ordered Sr$_{2}$Cu$_{2}$As$_{0.5}$P$_{0.5}$Bi (P$\bar{6}$m2, hexagonal) was studied in r2SCAN meta-GGA, where its formation energy per atom equals -0.74 eV per atom.
Mg$_{3}$ZnHg$_{2}$S$_{4}$Se$_{2}$ (P1, triclinic) was studied in HSE06 hybrid DFT, where its effective mass of electrons equals 0.21 mₑ.
Within PET-OMAD-S (machine-learned potential), Co8P8Te5Se3 (P1) is found to have a mean atomic volume of 15.7 Å3/atom.
MgYRh$_{2}$Ga$_{2}$ (P$\bar{3}$m1, trigonal) was studied in HSE06 hybrid DFT, where its bulk modulus K equals 107 GPa.
Within rVV10, Ga3BN2Sb2 (Pm) is found to have a mean atomic volume of 17.9 Å3/atom.
Within r²SCAN+rVV10, Zr$_{2}$SnS$_{3}$Se$_{3}$ (P3m1, trigonal) is found to have an effective mass of electrons of 0.47 mₑ.
Within r2SCAN meta-GGA, GaBAs$_{2}$ (Cm, monoclinic) is found to have a ρ of 5.301 g/cc, a ⟨d$_{NN}$⟩ of 2.191 Å, a unit-cell edge length a of 12.84 Å, a length of lattice vector b of 7.442 Å, a c of 6.393 Å and a conventional unit cell angle β of 109.0 degrees.
Within DFT (PBEsol), K$_{5}$AgO$_{2}$Se (P4/mmm, tetragonal) is found to have a static k value of 8.3.
Within DFT (PBEsol), Sr$_{6}$AsP$_{2}$At$_{3}$ (C2/m, monoclinic) (+1% uniaxial strain along [100]) is found to have a strain energy per atom of 0.502 meV per atom and an applied uniaxial stress (σ > 0 for tension) of 0.486 GPa.
Sn3Zr2SSe9 (P3m1) (+1.5% uniaxial strain along [11-20]) was studied in rev-vdW-DF2, where its strain energy per atom equals 1.628 meV per atom and its applied uniaxial stress (σ > 0 for tension) equals 1.374 GPa.
Within DFT (PBEsol), PtCo$_{3}$Ni (R3m, rhombohedral) (-1.5% uniaxial strain along [010]) is found to have a c of 30.62 Å, a ρ of 12.35 g/cc, a ⟨d$_{NN}$⟩ of 2.449 Å, a shortest center-to-vertex distance in the Ni coordination polyhedron of 2.431 Å, a maximum first-shell bond length around nickel of 2.653 Å and a mean lateral strain ε$_{lat}$ of 0.414 %.
Within PET-OMat-S (machine-learned potential), Nb$_{8}$Re (I4/mmm, tetragonal) is found to have a G$_{Hill}$ of 26.66 GPa, an E$_{Hill}$ of 76.34 GPa, an elastic stiffness c11 of 258.1 GPa, an elastic stiffness c12 of 146.3 GPa, an elastic stiffness c13 of 148.6 GPa and an elastic stiffness c33 of 270.8 GPa.